According to PBE0-D3(BJ)//ωB97X-D3(BJ) (ωB97X-V for some structures), the gas-phase addition WOF4 + SiH3N(CH3)2 → W(N(CH3)2)(SiH3O)F4 (remark: not checked against measurements) has a molar reaction enthalpy ΔrH at T = 298 K of -78.9 kJ/mol.
According to LAK on r2SCAN geometries, an O atom (bonded to 4 Zn; 3.39 Å from the defect) at interstitial H (charge -1; as H on metal; nearest metals Zn at 1.7 Å, Zn at 1.7 Å, Zn at 2.2 Å, Zn at 2.8 Å and Zn at 3.4 Å) in amorphous ternary oxide containing gallium and zinc in a mole ratio of 1 to 5 (remark: such values missed their lab check; a learned potential made the glass; usually not the lowest form at this charge) has a C_Q (e²qQ/h) of ¹⁷O of -1.23 MHz.
At the PBEsol on HSE06 geometries level, the As-Fe pair (As_N–Fe_Ga) in gallium(III) nitride (charge -1, spin 2, about C1 symmetry, nucleus: Ga with 4 N at 1.90 to 1.96 Å, 3.23 Å from the atom with the most spin) (remark: the isotropic part lacks core polarization) shows an A_iso(⁶⁹Ga) of 15.6 MHz and a ⁶⁹Ga anisotropic hyperfine parameter b (A∥ = a + 2b) of 0.94 MHz.
At the r2SCAN level, a Ti atom (bonded to 5 N at 2.06 to 2.12 Å; 2.2 Å from the defect's centre; 2.1 Å into the electrode from the electrode's outer plane) at an N vacancy (4.2 Å into the electrode from the electrode's outer plane) in a stack of monoclinic HfO2(010) sandwiched between TiN(001) electrodes (remark: one small model of the interface; the stack has a lower, rebuilt form) shows a ground-state net Bader charge on the titanium atom of 1.56 e.
At the rev-vdW-DF2 level, the reaction Ru(cymene)(chd)* → Ru(chd)* + cymene* on Ru(10-15) precovered with 0.6 cymene per nm² (1.69 nm² cell, chd: 1,3-cyclohexadiene, cymene: p-cymene) (remark: this method missed its lab check on clean surfaces' barriers; the barrier may be far too high, as the path may not begin at the reactant's lowest pose; the search may have missed a lower arrangement of the layer; the clean surface was searched harder than the layer) shows a ΔETS relative to the clean surface (gas-phase reference for both) of 0.66 eV.
At the LDA level, Ba:Hf0.5Zr0.5O2 in the antipolar Pbca phase, 3.12 cation% Ba, with compensating V_O on 1.56% of O sites (+1% biaxial strain relative to the polar phase's (001) plane, lowest-energy orientation for this phase, one Zr16Hf15BaO63 SQS cell) (remark: not checked against measurements) shows a ΔE vs. polar Pca21 film of -21.0 meV per formula unit.
According to LC-ωPBE-D3(BJ)/SMD//B3LYP-D4, Si-Ge bond oxidation in an aqueous medium with HO2⁻ as the oxidant (SiGe represented by a SiH2(GeH3)-GeH3 cluster) (1 extra explicit H2O, 1 M etchant, multistep oxidation) (remark: this method missed its lab check; with so few waters the barrier may be far off; ωB97M-V's barriers for Ge and SiGe are far above those from measured etch rates) has a Gibbs free energy barrier at 25 °C (largest rise from the reactants or any preceding minimum) of 63.3 kJ/mol and a log10 of the Eyring rate constant per bond (s⁻¹) at 25 °C and 1 M etchant of 1.7.
According to PBEsol ΔSCF on HSE06 geometries, an O atom (bonded to 1 Al at 1.95 Å and 3 Hf at 2.15 to 2.25 Å; 4.5 Å from the defect's centre; 1.2 Å into the amorphous HfO2 from the interface) at interstitial H (charge -1; 3.5 Å into the amorphous HfO2 from the interface) in a stack of a-HfO2 on a-Al2O3 (remark: atoms' shifts narrowly missed their lab check; one small model of the interface; includes a wider rearrangement of the stack) has an O 1s core-level shift with respect to the mean binding energy in the interior of a-HfO2 without the defect of 0.34 eV, an initial-state O 1s CLS vs. the mean line of the defect-free a-HfO2 interior of 0.07 eV and a final-state term in ΔEB(O 1s), taking the interior mean of the defect-free amorphous HfO2 as zero of 0.27 eV.
According to HSE06, a substitutional Cd impurity at the Zr site (Cd_Zr) in lead zirconium oxide (space group Pbam, no. 55) has a minimum Cd–O interatomic distance in charge state 0 of 2.21 angstrom, an off-center distance of the Cd dopant, charge state 0 of 0.18 angstrom, a minimum Cd–O interatomic distance in charge state -2 of 2.19 angstrom and an off-center distance of the Cd dopant, charge state -2 of 0.13 angstrom.
At the LAK ΔSCF on r2SCAN geometries level, an In atom (neighbours O at 2.11, 2.14, 2.20, 2.23 and 2.37 Å; H at 1.92 Å; nearest metal Zn at 2.96 Å; 1.92 Å from the defect) at an O vacancy holding one H (charge -1; as H on metal; the missing O was bonded to 3 In and 1 Ga; nearest metals Ga at 1.8 Å, In at 2.2 Å, In at 2.4 Å, In at 2.5 Å and Ga at 3.4 Å) in amorphous In-Ga-Zn oxide (In:Ga:Zn = 2:1:2) (remark: not checked against measurements; a learned potential made the glass; it may ionize in a larger cell; metals trap two of the electrons, and in HSE06 such forms are almost never as stable as charge +1; without the cell's charged background, about 0.2 eV higher per unit of positive charge) shows an In 3d XPS binding energy shift vs. the mean over In atoms in the defect-free film of -0.42 eV.
At the TASK on r2SCAN+rVV10 geometries level, Re-doped 2H-MoS2 (P63/mmc) with 3.12% of Mo sites substituted (5.8×10²⁰ cm⁻³) (bulk layered structure, periodically repeated neutral impurities, r2SCAN+rVV10 lattice of the pure host, spin-orbit coupling not included) (remark: not checked against measurements; the sampled k-points may miss some valleys) shows a Fermi energy above the conduction band edge for jellium doping of the pure host to the same electron density of 0.016 eV.
According to r2SCAN+rVV10, a short-circuited TaN(111)/Hf0.5Zr0.5O2(001)/TaN(111) capacitor with a polar Pca2_1 film and Ta-terminated electrodes (8-cation-layer single-domain film, chemically ordered alloy, rock-salt TaN electrodes strained to match it, abrupt interfaces, polarization relative to cubic fluorite, H-enriched top interface (1/2 atom added per outermost cation), polarized toward the bottom electrode) (remark: not checked against measurements) has a ratio of the out-of-plane polarization in the middle of the film to that of the bulk of 114 %.
According to LAK on r2SCAN geometries, cubic BN (F-43m) with C on 6.25% of the N sites (5.3×10²¹ cm⁻³) (periodic array of neutral dopants, at the undoped r2SCAN lattice, no spin-orbit coupling) (remark: not checked against measurements) has a hole–dopant coupling strength (RMS matrix element × cell volume, Δk = 1.23 Å⁻¹, 0.47 eV from the VBM) of 79 eV Å³.
At the r2SCAN+rVV10 on rescaled r2SCAN geometries level, interstitial I in TiC (space group Fm-3m) (most stable site, I takes a site of C and pushes that atom out, I next to 6 Ti and 13 C, host C displaced off the lattice sites, I taken from HI with release of H2) (remark: not checked against measurements; the small cell strains the interstitial, raising its energy) shows a solution energy without ZPE correction of 9.70 eV and a solution energy including r2SCAN zero-point energy of 9.74 eV.
At the r2SCAN+rVV10 level, a C atom (bonded to 2 H and 2 C; one of 4 alike) of intact adsorbed HexSH on (-111)-oriented monoclinic ZrO2 after surface hydroxylation (4.5 × 10¹⁴ OH/cm² in bridging sites) (at a coverage of 0.75/nm²) (remark: at best metastable, as a reacted form is lower) shows a bond length d(C-H) of 1.10 angstrom, a length of the shortest carbon–carbon bond of 1.52 angstrom, an upper end of the C–C bond-length range of 1.53 angstrom and a z coordinate relative to the highest non-hydrogen atom of the slab without adsorbate of 2.9 angstrom.
According to optB88-vdW//rev-vdW-DF2, the reaction Ir(cod)(Cp)* → Ir(cod)* + (Cp)* on Ir(111) precovered with 1.2 (Cp) per nm² (1.61 nm² cell, cod: 1,5-cyclooctadiene) (remark: the same calculation in rev-vdW-DF2 missed its lab check on clean surfaces' barriers; DFT didn't follow the whole path; it binds differently on the clean surface; the clean surface's value is doubtful) has a ΔETS relative to the clean surface (gas-phase reference for both) of 0.13 eV.